Calculated properties

According to HSE06, C3H5N3O4S (P-1) has a theoretical band gap of 6.06 eV.